Simulation summary

Task: estimate the r²SCAN result for BeSnN2 in I-42d.
Answer: volume per atom 11.0 Å³ per atom

Q: What does r²SCAN give for Sr2Pd4In5 in Fmmm?
A: The resistivity–mean free path product along the worst axis is 20.3 ×10⁻¹⁶ Ω m².